CdZn5Se3Te3 [P3m1]
functional: PBEsol
E_form: -0.5 eV/atom